Simulation summary

Formula & Symmetry & System & Functional & Remark & Result \\
\hline
BaSO₄(001)–Ag(111) interface & - & - & r2SCAN+rVV10 with HSE06 band edges & - & Schottky barrier height for electrons 4.02 eV \\
ThY₃N₄ & Cmmm, no. 65 & - & DFT-r2SCAN & - & weight gain in the first step of copper uptake 11.5 % \\
P6₃/m Si₃N₄(101̄0)/Pnma YCrO₃(001) interface & - & - & r2SCAN+rVV10 with HSE06 band edges & - & valence band discontinuity ΔE_v (positive if higher in the film) 1.41 eV; conduction band discontinuity ΔE_c (positive if higher in the film) 2.77 eV \\
P4/nmm BiOI(001)/F4̄3m InP(110) interface & - & - & r2SCAN+rVV10 with HSE06 band edges & - & valence band discontinuity ΔE_v (positive if higher in the film) -1.70 eV; conduction band discontinuity ΔE_c (positive if higher in the film) -1.07 eV \\
Pnnm CaBr₂(110)/Pnma LaLuO₃(111) interface & - & - & r2SCAN+rVV10 with HSE06 band edges & - & valence band discontinuity ΔE_v (positive if higher in the film) -1.06 eV; conduction band discontinuity ΔE_c (positive if higher in the film) -1.73 eV \\
F-43m AlP(110) on Fm-3m Na2O(110), fit 2 & - & - & r2SCAN+rVV10 with HSE06 band edges & - & valence band discontinuity ΔE_v (positive if higher in the film) 2.76 eV; conduction band discontinuity ΔE_c (positive if higher in the film) 1.44 eV \\
ThSiTe & I4/mmm, no. 139 & - & r2SCAN+rVV10 & - & magnetic moment per atom 0.0 μB/atom \\
TaBaO₃ & Pm3̄m, no. 221 & (110) facet & DFT-r2SCAN & - & work function 3.2 eV \\
P6₃/mmc Sr(0001)/P3̄m1 Li₂CeN₂(0001) junction & - & - & r2SCAN+rVV10 & - & shortest interfacial contact distance 3.36 Å; interfacial dipole shift 1.03 eV \\
Pm3̄m ThTe(110)/P4₃2₁2 ZnP₂(001) junction & - & - & r2SCAN+rVV10 & - & shortest interfacial contact distance 2.74 Å; interfacial dipole shift -1.34 eV \\
P4/nmm BiOBr(001)/I4₁/amd In₂S₃(001) interface & - & - & r2SCAN+rVV10 with HSE06 band edges & - & valence band discontinuity ΔE_v (positive if higher in the film) -1.52 eV; conduction band discontinuity ΔE_c (positive if higher in the film) -0.659 eV \\
P4₂/nmc HfO₂(101)/P3̄m1 HfS₂(0001) interface & - & - & r2SCAN+rVV10 with HSE06 band edges & - & valence band discontinuity ΔE_v (positive if higher in the film) -0.715 eV; conduction band discontinuity ΔE_c (positive if higher in the film) 3.74 eV \\
Im3̄m Ta(111)/Fm3̄m Cs₂SnCl₆(111), lattice match 3 & - & - & r2SCAN+rVV10 with HSE06 band edges & this method failed a lab check: a barrier's change between two metals on one substrate & Schottky barrier height for electrons -0.0768 eV; Schottky barrier height for holes 4.00 eV \\
calcite-type GaBO₃ & R3̄c, no. 167 & - & DFT-r2SCAN & - & modulus of elasticity in shear 117 GPa; tensile modulus 297 GPa \\
Pm3̄m YPd₃(100)/I4̄ Cu₂ZnGeTe₄(001) junction & - & - & r2SCAN+rVV10 & - & shortest interfacial contact distance 2.34 Å; interfacial dipole shift -0.352 eV \\
P21/m ZrSe3(001) on Pnma GeS(100), fit 2 & - & - & r2SCAN+rVV10 with HSE06 band edges & - & valence band discontinuity ΔE_v (positive if higher in the film) -0.407 eV; conduction band discontinuity ΔE_c (positive if higher in the film) -1.15 eV \\
Pnma LaInO₃(001)/F4̄3m BAs(110) interface & - & - & r2SCAN+rVV10 with HSE06 band edges & - & valence band discontinuity ΔE_v (positive if higher in the film) -3.79 eV; conduction band discontinuity ΔE_c (positive if higher in the film) -1.19 eV \\
Fm3̄m HfN(100)/C2/m AlNbO₄(110) junction & - & - & r2SCAN+rVV10 & this method failed a lab check: work of separation & W_sep 1.89 J/m2 \\
P-1 HfZrO4(101) [baddeleyite (-101)] on P21/c BaO2H2(001) & - & - & r2SCAN+rVV10 & - & W_sep 1.34 J/m2; shortest interfacial contact distance 1.84 Å; interfacial dipole shift 2.12 eV \\
TlLi₃ & Fm3̄m, no. 225 & - & DFT-r2SCAN & - & enthalpy of formation -0.3 eV per atom \\
Fe/CdS(101̄0) contact & - & - & r2SCAN with HSE06 band edges & this method failed a lab check: a barrier's change between two contacts on one III–V crystal; this method failed a lab check: a barrier's change between two nitrides or other such compounds on Si or Ge & Schottky barrier height for electrons 0.0640 eV; Schottky barrier height for holes 2.10 eV \\
Pm3̄m TmMg(100)/F4̄3m NbFeSb(100) & - & - & r2SCAN+rVV10 with HSE06 band edges & this method failed a lab check: a barrier's change between two metals on one substrate; 4f levels left out & Schottky barrier height for electrons 0.402 eV; Schottky barrier height for holes 0.854 eV \\
P212121 Rb2S5(001) on P4/ncc Sr3SiO5(101) & - & - & r2SCAN+rVV10 & - & W_sep 1.00 J/m2; shortest interfacial contact distance 1.55 Å; interfacial dipole shift 0.113 eV \\
Sn/InAlP₂(001) contact & - & - & r2SCAN with HSE06 band edges & this method failed a lab check: a barrier's change between two contacts on one III–V crystal; this method failed a lab check: a barrier's change between two nitrides or other such compounds on Si or Ge & Schottky barrier height for electrons 0.831 eV; Schottky barrier height for holes 1.40 eV \\
Fm3̄m Ca(100)/Fm3̄m LaS(100) junction & - & - & r2SCAN+rVV10 & - & W_sep 0.735 J/m2; shortest interfacial contact distance 2.87 Å; interfacial contact potential 0.835 eV \\
Pm-3m SrTiO3(100) on Cmcm BaZnOS(010) & - & - & r2SCAN+rVV10 with HSE06 band edges & - & valence band discontinuity ΔE_v (positive if higher in the film) -0.702 eV; conduction band discontinuity ΔE_c (positive if higher in the film) -0.744 eV \\
F4̄3m TiCoSb(110)/Im3̄ IrAs₃(110) junction & - & - & r2SCAN+rVV10 & - & W_sep 2.68 J/m2; shortest interfacial contact distance 2.28 Å; interfacial dipole shift -0.421 eV \\
P4/mmm K₂PdCl₄(100)/I4̄2d CuInSe₂(101) junction & - & - & r2SCAN+rVV10 & - & W_sep 0.181 J/m2; shortest interfacial contact distance 3.23 Å; interfacial dipole shift -0.836 eV \\
Fm3̄m Mg₂Si(111)/Fd3̄m Ge(111) interface & - & - & r2SCAN+rVV10 with HSE06 band edges & - & valence band discontinuity ΔE_v (positive if higher in the film) -0.599 eV; conduction band discontinuity ΔE_c (positive if higher in the film) -0.732 eV \\
Ta₂Hf₃Ge₃ & P6₃/mcm, no. 193 & - & r2SCAN+rVV10 & - & modulus of elasticity in shear 71 GPa; tensile modulus 186 GPa \\
Pm-3m TbMg(111) on C2/c CaGa4O7(100) & - & - & r2SCAN+rVV10 with HSE06 band edges & this method failed a lab check: a barrier's change between two metals on one substrate; 4f levels left out & Schottky barrier height for electrons -0.0528 eV; Schottky barrier height for holes 4.54 eV \\
Cmcm TaB(010)/Cmcm NbB(010) junction, lattice match 2 & - & - & r2SCAN+rVV10 & - & W_sep 8.31 J/m2; shortest interfacial contact distance 2.55 Å; interfacial contact potential 0.272 eV \\